Computed values

Crystal & Symmetry & Case & Theory & Remark & Result \\
\hline
amorphous oxide with a metal composition of In:Ga:Zn = 3:2:1 & - & metal atom (of those within 4 Å) whose 1s level changes most at interstitial H (charge +1) & r²SCAN ΔSCF & not checked against measurements; a learned potential made the glass & 1σ of the Ga 2p CLS (N = 4 sites with Ga as that atom) 0.34 eV \\
aqueous oxidation of the Si-Si bond of Si(OSiH3)(SiH3)(OH)-SiH3 (a cluster model of silicon with oxygen) by H2O2 & - & 3 additional explicit water molecules, 1 M etchant, stepwise oxidation & PBE0-D3(BJ)/SMD//B3LYP-D4 & this method missed its lab check & free energy of the pre-reaction complex with respect to the isolated reactants at 25 °C 18.8 kJ mol⁻¹; relative Gibbs free energy of TS1 (Si-O bond forming and 3 H transfers, 25 °C, separated reactants set to zero) 72.3 kJ mol⁻¹; free energy ΔG of the reaction intermediate referenced to infinitely separated reactants (adduct, 25 °C) 68.9 kJ mol⁻¹; ΔG‡ of TS2 measured from the separated reactants at 25 °C (Si–O formation with Si–Si and O–O scission and 3 H transfers) 83.7 kJ mol⁻¹; relative Gibbs energy of the post-reaction complex (25 °C, separated reactants as zero) -506.2 kJ mol⁻¹ \\
the reaction CH3N(C)CH2C* → CH3NC* + CH2C* on Al/Co-terminated CoAl(110) & - & - & RPBE//rev-vdW-DF2 & - & activation energy from the adsorbed reactant 0.98 eV \\
amorphous InGaZnO$_4$ quenched at 3 K/ps & - & Zn atom (with a share of the trapped electrons; neighbours O at 1.97, 1.98 and 1.99 Å; nearest metal In at 2.58 Å; 1.99 Å from the defect) at an O vacancy (charge 0; the missing O was bonded to 1 In, 1 Ga and 1 Zn; nearest metals In at 1.7 Å, Zn at 2.0 Å, Ga at 2.1 Å, Zn at 2.8 Å and Ga at 3.1 Å) & r²SCAN ΔSCF & not checked against measurements; a learned potential made the glass; it may ionize in a larger cell & E$_B$(Zn 2p) − ⟨E$_B$(Zn 2p, defect-free film)⟩ -0.32 eV \\
InAs (F-43m) with Ge on 6.25% of the As sites (1.1×10²¹ cm⁻³) & - & periodic array of neutral dopants, at the undoped r2SCAN+rVV10 lattice, no spin-orbit coupling & TASK on r²SCAN geometries & the same calculation in HSE06 missed its lab check & Moss–Burstein shift from rigid-band doping of the pure host to the same hole concentration 0.574 eV; optical effective mass of the undoped host at the same hole concentration in the rigid-band approximation 0.484 m_e; unscreened plasma energy E$_p$ for an equal density of holes in the frozen band structure of the undoped crystal 1.78 eV \\
diamond cubic silicon & Fd$\bar{3}$m & In–vacancy pair ($\mathrm{V_{Si}}$–$\mathrm{In_{Si}}$), most stable geometry for each charge state & DD-r²SCAN & - & relaxation volume for q = +1, E$_F$ at the VBM -11.3 Å^3; relaxation volume ΔV$_{rel}$ of the +1 charge state, Fermi energy at the conduction band edge -14.0 Å^3; change in formation energy per unit tensile biaxial strain in the (001) plane for charge state +1 with the Fermi level at the valence band maximum 88 meV/%; lowest slope of formation energy vs. tensile strain among defect orientations, uniaxial stress along [110], charge +1, Fermi level at the valence band maximum -1 meV/%; formation energy change per unit tensile strain under [110] uniaxial stress, highest value over orientations, q = +1, E$_F$ at the valence band maximum 84 meV/% \\
an isolated pair of neutral Hf and Ir atoms & - & lowest electronic state found, spin-unrestricted & scalar-relativistic ωB97M-V & unlike r2SCAN's & N$_α$ − N$_β$ at R = 0.6 Å 3; N$_α$ − N$_β$ at R = 0.9 Å 1 \\
amorphous SiO$_2$ surface with an OH density of 4.1 nm⁻² & - & reaction [C4H12NSi]* + Ru(dmbd)(CO)3 → [C4H12NSi]Ru(dmbd)(CO)2* + CO (Ru(dmbd)(CO)3 = tricarbonyl(2,3-dimethylbutadiene)ruthenium) at a full inhibitor layer of bis(dimethylamino)dimethylsilane (bound by SiMe2(NMe2)2 + H* → SiC4H12N* + C2H7N; 2.1 per nm²), in-plane cell area 1.45 nm² & rev-vdW-DF2//r²SCAN+rVV10 & not checked against measurements; one patch of a glass that a learned potential made; the slab has a lower form & ΔE$_{rxn}$ (separated reactants → adsorbed products) 0.58 eV; reaction energy including product desorption, relative to the separated reactants 0.74 eV \\
amorphous HfO$_2$ surface with an OH density of 6.7 nm⁻² & - & inhibitor layer of pyrrole (bound by pyrrole + OH* → C4H4N* + H2O), in-plane cell area 1.19 nm² & optB88-vdW//r²SCAN+rVV10 & r2SCAN+rVV10 missed its lab check on layers' densities and losses; one patch of a glass that a learned potential made & reaction energy per added molecule from 0 to 0.8 per nm² 0.17 eV; reaction energy per added molecule from 0.8 to 1.7 per nm² 0.49 eV; reaction energy per added molecule from 1.7 to 2.5 per nm² 0.64 eV \\
breaking of the Si-N bond in a cluster model of SiCN, Si(NH$_2$)$_3$-NHSi(CH$_3$)$_3$, on reaction with HF in the aqueous phase & - & 3 additional explicit water molecules, 1 M etchant, associative mechanism & PBE0-D3(BJ)/SMD//B3LYP-D4 & this method missed its lab check & free energy of the pre-reaction complex with respect to the isolated reactants at 25 °C -14.1 kJ mol⁻¹; G$_{rel}$ of the 1st TS (forming Si–F bond, 25 °C, zero at separated reactants) 10.0 kJ mol⁻¹; Gibbs free energy of the first intermediate (adduct) relative to the separated reactants at 25 °C -47.0 kJ mol⁻¹; Gibbs free energy of the second intermediate (adduct) relative to the separated reactants at 25 °C -13.7 kJ mol⁻¹; Gibbs free energy of TS3 (H transfer) relative to the separated reactants at 25 °C 0.5 kJ mol⁻¹; free energy of adduct intermediate IM3 with respect to the isolated reactants at 25 °C -19.4 kJ mol⁻¹ \\
reaction of SiH$_2$Cl$_2$ with Si$_2$H$_6$ to form SiH$_3$SiHCl$_2$ and SiH$_4$ in the gas phase & - & - & transition-state theory with Eckart tunneling on CCSD(T)//ωB97X-D3(BJ) & not checked against measurements & log₁₀ of the rate coefficient in cm³ molecule⁻¹ s⁻¹ at 100 °C in the high-pressure limit -51.8; log₁₀ of the rate coefficient in cm³ molecule⁻¹ s⁻¹ at 200 °C in the high-pressure limit -43.9; log₁₀ of the rate coefficient in cm³ molecule⁻¹ s⁻¹ at 300 °C in the high-pressure limit -38.8; log₁₀ of the rate coefficient in cm³ molecule⁻¹ s⁻¹ at 400 °C in the high-pressure limit -35.1 \\
amorphous Ga-Zn oxide (Ga:Zn = 5:1) & - & O atom (bonded to 3 Ga; to 3 Ga and 1 Zn without the defect; 2.75 Å from the defect) at an O vacancy holding one H (charge -1; as H on metal; the missing O was bonded to 3 Ga; nearest metals Ga at 1.6 Å, Ga at 1.8 Å, Ga at 2.1 Å, Ga at 3.4 Å and Ga at 3.4 Å) & LAK on r²SCAN geometries & such values missed their lab check; a learned potential made the glass; metals trap two of the electrons, and in HSE06 such forms are almost never as stable as charge +1 & C_Q (e²qQ/h) of ¹⁷O 3.08 MHz \\
the reaction CH2CCH* → CHCCH* + H* on Mo(321) & - & - & rev-vdW-DF2 & not checked against measurements & reaction energy for separately adsorbed reactants and products -0.40 eV \\
gaseous SiF2(SH) & - & name: difluoro(sulfanyl)silicon & ωB97M-V without VV10//ωB97X-D3(BJ) & not checked against measurements & mean static electronic polarizability volume α′ 7.42 Å^3 \\
a single Ru adatom on one layer of pseudomorphic Ru on Ir(111) & - & - & r²SCAN+rVV10 & the added element's arrangement is assumed & adatom–Ru bond length (shortest) at the lowest-barrier diffusion transition state 2.34 Å; transition-state height above the clean surface's topmost atom, for the lowest-barrier hop 1.82 Å; QTAIM (Bader) charge at the saddle point of the lowest-barrier hop 0.03 e; magnitude of the adatom's Hirshfeld spin moment at the transition state of the lowest-barrier hop 1.75 μB \\
gas-phase reaction [AlMe2I]2 → 2 AlMe2I & - & - & a collision-limit estimate on r²SCAN-D4//PBE0-D3(BJ) & not checked against measurements & upper bound on log10(k∞/s⁻¹) at 200 °C 7.0; upper bound on log10(k∞/s⁻¹) at 300 °C 9.1; upper bound on log10(k∞/s⁻¹) at 400 °C 10.6 \\
the gas-phase addition MoO2(acac)2 + HCl → MoO(acac)2(OH)Cl & - & acac: acetylacetonate & ωB97X-D3(BJ) & - & activation entropy at 298 K and 1 bar relative to the separated reactants on the singlet surface -165.2 J/(mol K); ZPE(TS) − ΣZPE(isolated reactants) for the singlet path 11.1 kJ mol⁻¹ \\
Co(CO)$_3$(NO) on fluorinated α-Al$_2$O$_3$(0001), bridging F density 15.3 × 10¹⁴ cm⁻² & - & intact molecule, surface coverage 0.73 nm^-2 & r²SCAN+rVV10 & not checked against measurements & E$_{ads}$ (negative for stable adsorption) -0.40 eV \\
amorphous TiO$_2$ surface with an OH density of 4.1 nm⁻² & - & reaction C4H12NSi* + H2 → C4H13NSi + H* at a full inhibitor layer of bis(dimethylamino)dimethylsilane (bound by SiMe2(NMe2)2 + H* → SiC4H12N* + C2H7N; 2.0 per nm²), in-plane cell area 1.46 nm² & r²SCAN+rVV10 & one patch of a glass that a learned potential made & length of the new H-O bond in the product 0.96 Å \\
an adatom of Sn on free-standing monolayer 2H-MoS2 & - & - & rev-vdW-DF2 & not checked against measurements & formation energy of the neutral defect relative to α-Sn 2.07 eV \\
gaseous V(OMe)3⁺ & - & doublet, cation of: trimethoxovanadium & ωB97X-D3(BJ) & - & vibrational zero-point energy 3.445 eV \\
isolated Br⁰–Rh⁰ atom pair & - & lowest-energy state found, with respect to the isolated atoms & scalar-relativistic r²SCAN & not checked against measurements & potential energy of interaction with the atoms 1.5 Å apart 14.58 eV; potential energy of interaction with the atoms 1.6 Å apart 7.778 eV; potential energy of interaction with the atoms 1.8 Å apart 0.642 eV; potential energy of interaction with the atoms 2 Å apart -2.118 eV; potential energy of interaction with the atoms 2.2 Å apart -3.145 eV \\
zinc-blende indium(III) arsenide & - & substitutional Nb on the In site & r²SCAN+rVV10 with HSE06 band edges & a charge may not be stable; this method missed its lab check on levels & ZPL (e⁻ capture at q = +2) 0.27 eV; lattice relaxation energy for electron capture by the +2 charge state 0.11 eV; mean phonon energy E$_{ph}$ for capture of an electron by the +2 charge state 22 meV; lower bound on the HR factor for electron capture at charge +2 5.0; configuration-coordinate crossing-point barrier for electron capture by the +2 charge state 0.06 eV \\
a 6-atom W cluster on TiN(111), with a full layer of NH in the places of the next N & - & lowest form found, unreacted with the surface & PBEsol & the same calculation in r2SCAN+rVV10 missed its lab check; a larger cell may hold a lower, longer shape; rests on an intact structure that is metastable against reacting with the surface; an idealized termination & per-atom dissociation energy of the supported cluster into isolated adatoms 0.90 eV; reaction energy for cluster(N) → cluster(N−1) + isolated adatom, all adsorbed 1.50 eV; E/atom above the bulk metal 2.76 eV; E$_b$/n relative to isolated gas-phase atoms (positive = bound) 6.39 eV; fragmentation energy into adsorbed clusters of 4 and 2 atoms 0.77 eV; fragmentation energy into adsorbed clusters of 3 and 3 atoms 2.63 eV \\